Simulation summary

[r²SCAN] Ba4CaSn3O12 (space group Im-3m): Ba 5p electron count per atom (filled states) = 5.9, occupied Ba 5p band center relative to the Fermi level = -10.46 eV, Sn 5s electron count per atom (filled states) = 0.6, occupied Sn 5s band center relative to the Fermi level = -6.03 eV, Sn 5p electron count per atom (filled states) = 0.9, occupied Sn 5p band center relative to the Fermi level = -3.36 eV
[r²SCAN] intermetallic MnAu5Zn4 (space group P4/mmm, tetragonal): Mn 3d electron count per atom (filled states) = 5.5, occupied Mn 3d band center relative to the Fermi level = -3.41 eV, Au 5d electron count per atom (filled states) = 9.8, occupied Au 5d band center relative to the Fermi level = -5.13 eV, Zn 3d electron count per atom (filled states) = 10, occupied Zn 3d band center relative to the Fermi level = -7.90 eV
[r²SCAN] AcWO4F (space group C2/m): O 2p electron count per atom (filled states) = 4.8, centre of gravity of the occupied O 2p states with respect to the top of the valence band = -1.68 eV, F 2p electron count per atom (filled states) = 5.6, centre of gravity of the occupied F 2p states with respect to the top of the valence band = -1.57 eV
[r2SCAN+U] K2CeAlSi4O12 (space group C2/c, monoclinic): Al 3p electron count per atom (filled states) = 0.7, centre of gravity of the occupied Al 3p states with respect to the top of the valence band = -6.85 eV, Si 3p electron count per atom (filled states) = 0.9, centre of gravity of the occupied Si 3p states with respect to the top of the valence band = -7.33 eV, O 2p electron count per atom (filled states) = 5.1, centre of gravity of the occupied O 2p states with respect to the top of the valence band = -5.56 eV
[r²SCAN] Sc6GeSe3S2 (space group C2/m): Sc 3d electron count per atom (filled states) = 1.9, occupied Sc 3d band center relative to the Fermi level = -3.26 eV, Ge 4s electron count per atom (filled states) = 1.4, occupied Ge 4s band center relative to the Fermi level = -9.15 eV, Ge 4p electron count per atom (filled states) = 3.4, occupied Ge 4p band center relative to the Fermi level = -2.47 eV
[r²SCAN] NaCdAlF6 (space group Pnma): Cd 4d electron count per atom (filled states) = 10, centre of gravity of the occupied Cd 4d states with respect to the top of the valence band = -4.39 eV, Al 3p electron count per atom (filled states) = 0.5, centre of gravity of the occupied Al 3p states with respect to the top of the valence band = -3.11 eV, F 2p electron count per atom (filled states) = 5.7, centre of gravity of the occupied F 2p states with respect to the top of the valence band = -1.60 eV
[r2SCAN+rVV10] ordered SnSe0.5S0.5 (space group P2_1/m, monoclinic): Sn 5s electron count per atom (filled states) = 1.8, centre of gravity of the occupied Sn 5s states with respect to the top of the valence band = -5.96 eV, Sn 5p electron count per atom (filled states) = 1.8, Se 4p electron count per atom (filled states) = 4.5, centre of gravity of the occupied Se 4p states with respect to the top of the valence band = -3.05 eV, S 3p electron count per atom (filled states) = 4.6
[r²SCAN] Co3ZnB2 (cobalt zinc boride) (space group C2/m, monoclinic): Co 3d electron count per atom (filled states) = 7.9, occupied Co 3d band center relative to the Fermi level = -2.42 eV, Zn 3d electron count per atom (filled states) = 10, occupied Zn 3d band center relative to the Fermi level = -7.47 eV, B 2p electron count per atom (filled states) = 2.7, occupied B 2p band center relative to the Fermi level = -5.51 eV
[r²SCAN] ordered Ta0.1875Nb0.8125 (space group Amm2, orthorhombic): Ta 5d electron count per atom (filled states) = 3.9, occupied Ta 5d band center relative to the Fermi level = -1.68 eV, Nb 4d electron count per atom (filled states) = 4.3, occupied Nb 4d band center relative to the Fermi level = -1.65 eV
[r²SCAN] Y4ZrN5 (space group I4/m): Y 4d electron count per atom (filled states) = 1.5, occupied Y 4d band center relative to the Fermi level = -3.68 eV, Zr 4d electron count per atom (filled states) = 2.2, occupied Zr 4d band center relative to the Fermi level = -3.99 eV, N 2p electron count per atom (filled states) = 4.2, occupied N 2p band center relative to the Fermi level = -3.69 eV
[r2SCAN+U] Li2USnCl8 (space group P-1): U 6d electron count per atom (filled states) = 2.1, U 5f electron count per atom (filled states) = 2.7, centre of gravity of the occupied U 5f states with respect to the top of the valence band = -1.02 eV, Sn 5s electron count per atom (filled states) = 2.0, centre of gravity of the occupied Sn 5s states with respect to the top of the valence band = -4.47 eV, Sn 5p electron count per atom (filled states) = 1.2
[r²SCAN] calcium scandate (CaSc2O4) (space group Pnma, orthorhombic): Sc 3d electron count per atom (filled states) = 1.2, centre of gravity of the occupied Sc 3d states with respect to the top of the valence band = -2.33 eV, O 2p electron count per atom (filled states) = 5.1, centre of gravity of the occupied O 2p states with respect to the top of the valence band = -1.80 eV